Formula	Symmetry	System	Functional	Remark	Result
SrCuGe	P213	(001) surface, 9.7 Å film	DFT (PBEsol)	-	electronic DOS in a window of about ±0.2 eV centered on the Fermi energy 0.681 states/eV per atom
MgZnSnO4	Imma	neutral Mg-on-Sn antisite, 28-atom cell, from the pure elements	r2SCAN meta-GGA	doubtful	formation enthalpy 1.25 eV
ZrSiO4 (zirconium orthosilicate)	I4_1/amd	Pt substitutional on Zr, 1 in 6	r2SCAN meta-GGA	-	lattice constant a 6.588 Å; c lattice constant 6.032 Å; mean dopant–neighbour distance over the 8 closest atoms 2.267 Å; relative variation of the volume per atom -0.371 %
Ba4CoNi3Ga8	Cm	-	r2SCAN meta-GGA	-	avg. distance from Ni to its 6 NNs 2.475 Å; avg. distance from Co to its 6 NNs 2.455 Å
MgBe2Zn2S5	R3m	-	DFT (PBEsol)	-	ΔEf -0.99 eV atom⁻¹
CaHf2Ir2	I4/mmm	(100)-oriented surface, 6.6 Å film	DFT (PBEsol)	-	workfunction 3.83 eV
Be2SSe	I-42d	As substitutional on S, 1 in 8	HSE06 hybrid DFT	doubtful: differences from other cells or methods may come from unequal k-meshes, smearings or other settings	theoretical widest band gap in the vicinity of the Fermi level 2.159 eV; total spin moment per cell 1 Bohr magnetons; max. atomic spin moment ms 0.299 Bohr magnetons
Zr3Co2Ga4	P-6	neutral Co-on-Ga antisite (12-fold site), 27-atom cell	r2SCAN+rVV10	doubtful: the cells may be in different spin or electronic states, so their differences needn't come from the stated change	electronic DOS in a window of about ±0.4 eV centered on the Fermi energy 0.473 states/eV per atom
Zr6CoSn2	P-62m	Na substitutional on Zr (13-fold site), 1 in 18	HSE06 hybrid DFT	doubtful: it includes the strain energy of another functional's geometry	substitution energy 1.98 eV
YVN2	P63/mmc	(11-20) surface, 6.1 Å film	r2SCAN meta-GGA	-	mean nearest-neighbour distance 1.989 Å; extent of the slab's atomic coordinates along the surface normal 5.296 Å; min. internuclear distance 1.847 Å
TaNb7	I4/mmm	-	r2SCAN meta-GGA	-	lattice constant a 4.667 Å; c lattice constant 13.24 Å; crystal density 9.575 g/cm^3; mean nearest-neighbour distance 2.850 Å; min. internuclear distance 2.846 Å
Ba2Au2Sn	Immm	(100)-oriented surface, 9.5 Å film	DFT (PBEsol)	doubtful	electronic DOS in a window of about ±0.2 eV centered on the Fermi energy 0.526 states/eV per atom
Au5Zn4Ge	P4/mmm	(101) surface, 6.3 Å film	HSE06 hybrid DFT	-	workfunction 4.55 eV
Cu4Zn2Si2TeSe7	P1	close pair	HSE06 hybrid DFT	-	lattice constant a 9.501 Å; b 9.510 Å; c lattice constant 10.23 Å; minimum distance between the two tellurium atoms 3.858 Å
Au3InGaSb	P21/m	(001) surface, 8.1 Å film	rev-vdW-DF2	-	workfunction 4.44 eV
PbCuF4	C2/m	(010)-oriented surface, 11.5 Å film	DFT (PBEsol)	-	net magnetization 0.17 μ_B/atom
tetragonal silver tetraiodocadmate	I-42m	(101)-oriented surface, 5.7 Å film	HISS	-	ionization potential (IP) 7.13 eV
BaSbAs	P3m1	-	DFT (PBEsol)	-	K0 43 GPa
Cd2HgZn3S6	P3m1	Cl substituting for S (next to 1 Hg and 3 Zn), 1 in 18	HSE06 hybrid DFT	doubtful: it includes the strain energy of another functional's geometry	substitution energy 1.07 eV
Pd2Si (dipalladium silicide)	P31m	Li substitutional on Pd (4-fold site), 1 in 18	DFT (PBEsol)	-	substitution energy 0.48 eV
YZr3N4	Cmmm	neutral H interstitial defect, 32-atom cell	DFT-LDA	-	electronic DOS in a window of about ±0.4 eV centered on the Fermi energy 0.282 states/eV per atom
GaAl6N7	Imm2	C substitutional on N (site 1 of 4), 14.3% C	r2SCAN meta-GGA	-	theoretical widest band gap in the vicinity of the Fermi level 1.760 eV; theoretical E_LUMO − E_HOMO 0.000 eV
ZrWO4	I41/amd	Ta substituting for Zr, 1 in 4	revTPSS	doubtful: it includes the strain energy of another functional's geometry	substitution energy 3.22 eV
Pd2Au3Cu	C2/m	Ag substitutional on Pd (site 1 of 3), 1 in 12	vdW-DF-cx	doubtful: it includes the strain energy of another functional's geometry	substitution energy -0.06 eV
MgV4O10	P-1	-	r2SCAN meta-GGA	-	max. atomic spin moment ms 0.777 Bohr magnetons
Hf5ZnSb3	P6_3/mcm	neutral vacancy on the Zn sublattice, 36-atom cell, from the pure elements	r2SCAN meta-GGA	-	formation enthalpy 1.40 eV
Ti2Pd2Sn	R-3m	(0001) surface, 4.7 Å film	r2SCAN meta-GGA	-	theoretical Eg 0.00 eV
MgLa2Zn	Fm-3m	(110)-oriented surface, 13.4 Å film	HSE06 hybrid DFT	-	workfunction 3.28 eV
ZrTi3Te12	Cm	-	DFT-LDA	-	theoretical Eg 0.00 eV
Ti2NbRu6Al3	C2/m	neutral vacancy on the Ru sublattice (next to 4 Al, 1 Nb and 3 Ti), 24-atom cell	MVS	-	electronic DOS in a window of about ±0.4 eV centered on the Fermi energy 0.604 states/eV per atom
Mg2Al2Se5	P-3m1	Sn substitutional on Al, 1 in 8	DFT-LDA	doubtful	total spin moment per cell 0.500 Bohr magnetons; max. atomic spin moment ms 0.083 Bohr magnetons
Co3NiAs3S5	R3	Zn substitutional on Co, 1 in 6	DFT (PBEsol)	-	substitution energy 1.12 eV